Computed values

At the hybrid DFT (HSE06) level, Ac2NCl3 (Ibam) shows a computed band-gap energy of 4.3 eV.